First-principles data

In experiments on K2TiO3 (Cmcm), the formation enthalpy is -1610 kJ/mol. r2SCAN+rVV10 gives potassium metatitanate (Cmcm, #63) a formation energy of -2.70 eV/atom.
r2SCAN+U predicts that Na8Li9Fe4O16 (P1, #1) has a volume of 11.3 Å³/atom.
r²SCAN predicts that Ta4MoFe(1 3 0) (Cmmm, #65) has a surface energy of 3.07 J/m2.
r²SCAN gives V6CoIr(2 1 1) (Pm-3, #200) a work function of 4.08 eV.
r²SCAN predicts that GaSiO3 (I41/a, #88) has a density of 3.07 g/cm³, an energy above competing phases of 133 meV/atom and a cohesive energy of 5.59 eV/atom.
a search for hops corrected in HSE06 (with a learned potential, which alone relaxed some or all structures) predicts that rocksalt zinc(II) oxide has a migration barrier for interstitial H along the easiest path, by HSE06 of 0.338 eV.
r2SCAN+rVV10 predicts that Sc2SiP(0 1 0) (Cmcm, #63) has a work function of 4.23 eV.
r²SCAN predicts that ScCuZn (Amm2, #38) has a formation energy of -0.33 eV/atom.
r2SCAN+rVV10 predicts that KAg2Te2 (I4/mmm, #139) has a shear modulus of 11 GPa and a Young's modulus of 29 GPa.
PET-MAD, on structures that it relaxed and DFT didn't predicts that Mo5GeB2(0 0 1) (I4/mcm, #140) (remark: on the Mo side of (001), next to Mo) has a barrier to splitting adsorbed CO by a learned potential, which relaxed the structures of 0.61 eV, a transition-state energy for splitting CO by a learned potential, which relaxed the structures of -2.06 eV and an energy of CO's fragments side by side by a learned potential, which relaxed the structures of -4.19 eV.
G₀W₀@r2SCAN (with r2SCAN's spin-orbit coupling added) gives bismuth scandium oxide (R3c, #161) a computed least direct gap by G0W0 with spin-orbit coupling of 4.35 eV and a computed excess of the least direct gap over the band gap by G0W0 with spin-orbit coupling of 0.11 eV.
r²SCAN predicts that Ta2Ge(2 1 0) (Pnma, #62) has a surface energy of 2.09 J/m2.
r2SCAN+rVV10 gives K2Ga4O7 (P-31m, #162) a net magnetic moment of 0.00 μB/atom.
HSE06 gives Ga3AlN4 (Pm, #6) a volume of 11.1 Å³/atom.
r2SCAN+D4 predicts that tetradymite-type Hf2PTe2 has an exfoliation energy of 16.46 meV/Å².
r2SCAN+rVV10 gives a neutral Te monovacancy in tellurantimony (antimony tritelluride) a change of the net moment by a vacancy of 0.00 μB.